Calculated properties

Fe5Co2Pd3 (space group P4/mmm)
functional: EAM (force field)
mean atomic volume: 12.6 Å3/atom